First-principles data

ZnSiF₆ in R3̄, No. 148, v_Si⁰ defect by r2SCAN+rVV10 → vacancy-induced change in total magnetic moment 2 Bohr magnetons
Ca₃(BO₃)₂ in R3̄c, No. 167 by HSE06 → computed band-gap energy 6.76 eV